First-principles data

Within r2SCAN, CNb2 (space group P-3m1) is found to have a phonon contribution to the basal-plane electrical resistivity at 300 K of 24.39 μΩ·cm, a 300 K lattice-scattering resistivity along c of 20.33 μΩ·cm, an EPC constant λ of 0.206 and an electron mean free path λ (300 K) of 13.03 nm. Experimentally, CNb2 (hcp, P63/mmc) has a resistivity of 65 μΩ cm (298 K).
Within PBEsol, AgAl3Cu (space group P3m1) is found to have a c33 of 186.0 GPa, a c44 of 28.33 GPa, a Drude ħω_p (rms average over x, y and z) of 6.005 eV, a basal-plane Drude plasma energy ħω_p of 6.173 eV, a Drude plasma frequency for light polarized along c of 5.655 eV and a ρ × λ (directional average) of 12.94 10⁻¹⁶ Ω m².
Within PET-OMAD-S (machine-learned potential), ClH3Li4 (space group Pm-3m) is found to have a volume of 11.3 Å^3/atom.
Within r2SCAN, B2 AuY (space group Pm-3m) is found to have a near-Fermi-level density of states (DOS, window half-width ≈ 0.2 eV) of 0.531 states/eV per atom, an average v_F of 6.765 10⁵ m/s, a Drude ħω_p (rms average over x, y and z) of 5.520 eV and a ρ × λ (directional average) of 12.21 10⁻¹⁶ Ω m².